Formula; Symmetry; System; Functional; Remark; Result
Au5Cu; P4/mmm; (110) surface, 8.1 Å film; r2SCAN; -; "average nearest-neighbor distance 2.749 Å; slab thickness between the outermost nuclei 6.103 Å; separation of the closest pair of atoms 2.612 Å"
MoNiSi; Pnma; -; r2SCAN; -; electronic DOS in a window of about ±0.4 eV centered on the Fermi energy 0.669 states/eV per atom
Ba3 Ga2(110); C2/c; film thickness 12.3 Å; r2SCAN; -; surface energy σ 0.41 J/m²
Cd1 Ge1 Hg1 P4 Si1; I-4; -; PBEsol; -; "elastic modulus C33 106.5 GPa; elastic modulus C44 52.67 GPa; highest phonon frequency at q = 0 for the cell used in the calculation 457.1 cm-1; alloy formation enthalpy from the I-4 parent compounds Cd2GeSiP4 and Hg2GeSiP4 -0.003 meV/atom; Poisson's ratio (Hill) 0.285; polycrystalline P-wave velocity 5.040 km/s"
BaMnF4; Cmc21; (010) surface, 7.5 Å film; HSE06; not the ground state; CBM depth below vacuum 1.47 eV
tungsten diphosphide; C2/m; Cl at the P position (8-fold site), with 12.5% chlorine; r2SCAN; -; "a-axis lattice constant 8.425 Å; b 3.241 Å; unit-cell edge length c 7.580 Å; mean distance between the dopant and its 8 nearest neighbours 2.791 Å; volume change per atom 2.642 %"
Cr1 Na2 O4 Sc1; P2/m; Sn at the Cr position, 1 out of 4; PBEsol; -; "total magnetization of the cell 8 μB; largest local magnetic moment (spin contribution) 2.516 μB"
FeB-type TiSi; Pnma; (110) surface, 9.5 Å film; r2SCAN; -; work function Φ 4.05 eV
Fe5 Hf6 Ni1; Immm; -; PBEsol; without LO-TO splitting; top zone-centre optical mode 233 cm-1
silver gallium diselenide; P-4m2; -; PBEsol; -; calculated gap between the highest occupied and lowest unoccupied levels 0.000 eV
Au8 Ir1(110); I4/mmm; film thickness 6.1 Å; PET-MAD-S 1.6 (machine-learned potential); -; surface energy σ 1.13 J/m²
S5 Se3 V2 W2; P3m1; -; r2SCAN+D3(BJ); -; "electronic DOS in a window of about ±0.4 eV centered on the Fermi energy 0.167 states/eV per atom; spin polarization near EF -42.76 %; largest local magnetic moment (spin contribution) 0.974 μB"
Bi1 In1 Pd2 Sb1; C2/m; -; SOGGA; -; volume 21.9 Å^3/atom
SrMgAg; P4/nmm; (100) surface, 6.8 Å film; r2SCAN; -; electronic DOS in a window of about ±0.2 eV centered on the Fermi energy 0.651 states/eV per atom
Ac1 I1 O2 Sr1; I4mm; Te at the I position, 1 out of 5; MVS; -; "total magnetization of the cell 1.002 μB; largest local magnetic moment (spin contribution) 0.403 μB"
Pd5 Zn1(10-10); P-62m; film thickness 12.3 Å; HSE06; doubtful: it includes the strain energy of another functional's geometry; surface energy σ 1.56 J/m²
Ga2 In3 P1 Sb4; Imm2; -; PET-OMAD-S (machine-learned potential); -; "modulus of rigidity (Hill average) 22.47 GPa; E_Hill 58.24 GPa; Poisson's ratio (Hill) 0.296; Vickers hardness predicted by an empirical model 3.393 GPa; polycrystalline P-wave velocity 3.747 km/s; polycrystalline transverse sound velocity 2.017 km/s"
Pu2Pt2In; P4/mbm; -; HSE03; not the ground state; "electronic DOS in a window of about ±0.2 eV centered on the Fermi energy 0.550 states/eV per atom; spin polarization near EF 16.24 %; largest local magnetic moment (spin contribution) 4.737 μB"
Al2 As3 B1(010); Imm2; film thickness 11.4 Å; HSE12; -; valence band maximum below the vacuum level 5.20 eV
As5 P3; P1; -; r2SCAN+D3(BJ); -; volume 21.9 Å^3/atom
Ag4 Ti1; C2/m; -; optB88-vdW; -; electronic DOS in a window of about ±0.4 eV centered on the Fermi energy 0.789 states/eV per atom
F6 Sr1 Te1; C2/m; -; HISS+SOC; -; calculated minimum direct band gap 5.890 eV
CaSn2Te3; -; (001) film, about 13 Å thick ({110} on the underlying cubic axes), with Se for the outermost Te; HISS; -; CBM depth below vacuum 4.36 eV
Al1 Nb3 Ru4; P4/mmm; -; PBEsol; -; "elastic modulus C33 319.6 GPa; elastic modulus C44 82.68 GPa; Poisson's ratio (Hill) 0.339; polycrystalline P-wave velocity 6.021 km/s; polycrystalline transverse sound velocity 2.971 km/s; Debye temperature derived from elastic moduli 403.1 K"